## monoclinic Fe2CrCl8 in Cm, #8
r²SCAN+U+rVV10 results
m_h at 12° to [001]: 5.5 m₀
effective mass of holes in the b direction: 26 m₀
m_h at 12° to the (100) plane normal: 36 m₀

## LaMo2O7F in P2/c
r2SCAN results
effective mass of holes in the c direction: 1.4 m₀
effective mass of holes in the b direction: 2.0 m₀
m_h* normal to the bc plane: 5.7 m₀

## triclinic In(SeO3)F in P-1, #2
r2SCAN results
hole effective mass at 2° from [111]: 1.2 m₀
hole effective mass at 20° from [1−10]: 4.7 m₀
hole effective mass at 17° from [11−1]: 12 m₀

## rhombohedral RbLi2AcBr6 in R-3, #148
r²SCAN+rVV10 results
basal-plane hole effective mass: 3.3 m₀

## orthorhombic CsBa2NpO5 in Immm, #71
r2SCAN results
effective mass of holes in the b direction: 16 m₀

## Nd2ONBr in P3m1
r2SCAN results
basal-plane hole effective mass: 2.7 m₀
effective mass of holes in the c direction: 8.7 m₀

## RaMnH9 in P63/mmc
r2SCAN results
basal-plane hole effective mass: 14 m₀
effective mass of holes in the c direction: 4.8 m₀

## MoO2 in R3m
r²SCAN+U+rVV10 results
basal-plane hole effective mass: 0.42 m₀
effective mass of holes in the c direction: 1.7 m₀

## triclinic CaAgW2O8 in P-1, #2
r2SCAN results
hole effective mass at 7° from [10−1]: 0.33 m₀
hole effective mass at 7° from [101]: 1.8 m₀
hole mass 2° off the (010) normal: 10 m₀

## triclinic C29H29NO8S2 in P1, #1
r²SCAN+rVV10 results
hole effective mass at 15° from the b axis: 14 m₀
hole effective mass at 19° from [1−11]: 28 m₀

## monoclinic CaAg4Cl6 in Cm, #8
r²SCAN+rVV10 results
hole effective mass along a: 0.78 m₀
effective mass of holes in the b direction: 18 m₀
hole effective mass m_h* normal to the (001) plane: 35 m₀

## tetragonal Li2MgZnAs2 in P-4m2, #115
r2SCAN results
basal-plane hole effective mass: 0.48 m₀
effective mass of holes in the c direction: 0.50 m₀